DFT results

Compound	System	Method	Remark	Result
amorphous Ga-Zn oxide (Ga:Zn = 1:1)	Ga atom (neighbours O at 1.81, 1.81, 1.84 and 1.92 Å; nearest metal Zn at 2.90 Å; 3.27 Å from the defect) at an O vacancy (charge +1; the missing O was bonded to 1 Ga and 2 Zn; nearest metals Ga at 1.6 Å, Zn at 1.6 Å, Zn at 2.5 Å, Ga at 3.3 Å and Ga at 3.3 Å)	HSE06 on r²SCAN geometries	not checked against measurements; a learned potential made the glass; this method's Ga and In couplings were 30 to 70% too small in two measured radicals; the isotropic part lacks core polarization; this form is never the stable one in HSE06	isotropic ⁶⁹Ga hyperfine coupling 29.1 MHz; principal ⁶⁹Ga hyperfine value (smallest in size) 26.2 MHz; principal ⁶⁹Ga hyperfine value (middle in size) 26.9 MHz; principal ⁶⁹Ga hyperfine value (largest in size) 34.3 MHz
amorphous InGaZnO4 (cooled at 3 K/ps)	O atom (bonded to 1 In and 2 Ga at 1.85 to 2.19 Å) (the higher in coupling of 2 such), defect-free, quenched sample 5	r2SCAN	such values missed their lab check; a learned potential made the glass	quadrupole coupling C_Q of ¹⁷O 5.68 MHz; field-gradient asymmetry η 0.38
CH2OH–NiSi(010) adsorption system (nickel/silicon surface termination, Miller indices in the b < a < c setting)	-	RPBE//rev-vdW-DF2	the same calculation in rev-vdW-DF2 missed its lab check	formation energy (against CH4(g), H2O(g) and H2(g)) 1.17 eV
pseudomorphic Si0.5Ge0.5(001)-2×1 on the Si lattice (−2.0% strain), with co-adsorbed H on sites surrounding the reaction site	reaction Ge2H6(g) → GeH3* + GeH3* (dissociative adsorption; GeH3 goes to the Si atom and GeH3 to the Ge atom) at the two atoms of one dimer (bare Si and bare Ge), slab model with a 2.36 nm² lateral cell	transition-state theory on r²SCAN+rVV10	this method missed its lab check on barriers; a lower path may exist; one random arrangement of the alloy	log10 of the rate constant of crossing the barrier in s⁻¹ (from the adsorbed state, 800 °C) 8.9; log10 of the rate constant of crossing the barrier in s⁻¹ (from the adsorbed state, 1000 °C) 9.5